Task: estimate the r²SCAN+U result for NiTiMoO6 (P-1).
Answer: average volume per atom 13 Å^3/atom